{"formula": "AlAs6GaIn4", "sg": "No. 8", "xc": "DFT-LDA", "remark": "doubtful: it includes the strain energy of another functional's geometry", "formation energy per atom [eV atom⁻¹]": -0.3}
{"formula": "CoGeNiSi", "sg": "No. 31", "xc": "r2SCAN+rVV10", "formation energy per atom [eV atom⁻¹]": -0.3}
{"formula": "SnSb2Se2Te2", "sg": "R3m", "case": "sheet, 1 layer", "xc": "PBE+D3(BJ)", "formation energy per atom [eV atom⁻¹]": -0.2}
{"formula": "HfZrSiGeO8", "sg": "I-4", "xc": "r2SCAN meta-GGA", "remark": "doubtful: it includes the strain energy of another functional's geometry", "formation energy per atom [eV atom⁻¹]": -3.1}
{"formula": "HfOS3Zr", "sg": "No. 38", "xc": "TPSS", "remark": "doubtful: it includes the strain energy of another functional's geometry", "formation energy per atom [eV atom⁻¹]": -1.9}
{"formula": "NbSiTa", "sg": "No. 156", "xc": "MACE-MPA-0 (machine-learned potential)", "formation energy per atom [eV atom⁻¹]": 0.0}
{"formula": "PdSeTe", "sg": "No. 156", "xc": "SevenNet-l3i5 (machine-learned potential)", "formation energy per atom [eV atom⁻¹]": -0.3}
{"formula": "BGaNSb", "sg": "No. 31", "xc": "vdW-DF-cx", "remark": "doubtful: it includes the strain energy of another functional's geometry", "formation energy per atom [eV atom⁻¹]": -0.1}